Simulation summary

NiCo<sub>2</sub>RhO<sub>6</sub> (space group R3) was studied in HSE06 hybrid DFT, where its theoretical energy band gap equals 0.30 eV. Within HSE06 hybrid DFT, ordered Hf<sub>0.5</sub>Zr<sub>0.5</sub>S<sub>3</sub> (space group Pm) is found to have a theoretical energy band gap of 1.96 eV. Within HSE06 hybrid DFT, NaAuBr<sub>4</sub> (space group P2<sub>1</sub>/c) is found to have a theoretical energy band gap of 2.02 eV. Within HSE06 hybrid DFT, K<sub>2</sub>Na<sub>2</sub>ThSe<sub>4</sub> (space group C2/m) is found to have a theoretical energy band gap of 3.00 eV. Within HSE06 hybrid DFT, KCoSnO<sub>4</sub> (space group P2/m) is found to have a theoretical energy band gap of 4.23 eV. copper(II) monofluorophosphate (space group P-1) was studied in HSE06 hybrid DFT, where its theoretical energy band gap equals 3.93 eV. Fr<sub>3</sub>Hg<sub>2</sub>Cl<sub>2</sub>F<sub>5</sub> (space group I4/mmm) was studied in HSE06 hybrid DFT, where its theoretical energy band gap equals 2.94 eV. Sr3Cu2As4 (space group C2/m) was studied in HSE06 hybrid DFT, where its theoretical energy band gap equals 0.00 eV. Li<sub>3</sub>Bi<sub>2</sub>PuSe<sub>6</sub> (space group C2/m) was studied in HSE06 hybrid DFT, where its theoretical energy band gap equals 2.18 eV. Within r2SCAN+rVV10, Fr₂KScI₆ (space group #225) is found to have a theoretical energy band gap of 2.71 eV. C<sub>6</sub>H<sub>2</sub>Cl<sub>3</sub>I (space group P2<sub>1</sub>/c) was studied in HSE06 hybrid DFT, where its theoretical energy band gap equals 4.27 eV. Within HSE06 hybrid DFT, CaSn<sub>2</sub>Sb<sub>2</sub> (space group R-3m) is found to have a theoretical energy band gap of 0.00 eV. PdGeSbO6 (space group C2/c) was studied in r2SCAN meta-GGA, where its theoretical energy band gap equals 0.37 eV. Within HSE06 hybrid DFT, C<sub>14</sub>H<sub>42</sub>CdN<sub>4</sub>O<sub>16</sub> (space group C2) is found to have a theoretical energy band gap of 6.22 eV. Within HSE06 hybrid DFT, Pd<sub>5</sub>GaBi (space group P4/mmm) is found to have a theoretical energy band gap of 0.00 eV. Within HSE06 hybrid DFT, silicon ditelluride (space group I-42d) is found to have a theoretical energy band gap of 1.56 eV.